DFT results

HfTiN2 [P-3m1], (10-10) surface, 3.6 Å film; DFT-PBEsol; work function φ: 3.45 eV
tetragonal Y4ScS4 [I4/m, #87], (100) face, 8.4 Å thick; DFT-r2SCAN; work function φ: 2.34 eV
HfTaS2Se2 [C2/m], sheet, 2 layers; r2SCAN+rVV10+SOC; work function φ: 5.09 eV
tetragonal FeCoPt2 [I4/mmm, #139], (100) face, 7.5 Å thick; DFT-PBEsol; work function φ: 5.08 eV
tetragonal AgCu4Al2 [I4/mmm, #139], (100) face, 7.5 Å thick; vdW-DF2; work function φ: 4.10 eV
tetragonal MgMo2Si2 [P4/mbm, #127], (100) face, 6.6 Å thick; DFT-HSE06; work function φ: 4.18 eV
BaYBi [I4/mmm], (100) surface, 4.9 Å film; DFT (LDA); work function φ: 1.61 eV
In2Se [P63/mmc], (0001) surface, 16.9 Å film; DFT-HSE06 (remark: doubtful: this k-mesh is coarse for a metal); work function φ: 3.43 eV
tetragonal Ti4WGe3 [I4/mcm, #140], (101) face, 11.3 Å thick; DFT-PBEsol; work function φ: 3.99 eV
orthorhombic UTcC2 [Pnma, #62], (001) face, 16.4 Å thick; r2SCAN+SOC; work function φ: 4.71 eV
LaAgPb, slab cut parallel to the (11-20) plane, ca. 7 Å thick, outermost silver exchanged for gold; DFT-PBEsol; work function φ: 3.77 eV
orthorhombic Ru2Si [Pnma, #62], (010) face, 6.0 Å thick; DFT-r2SCAN; work function φ: 4.84 eV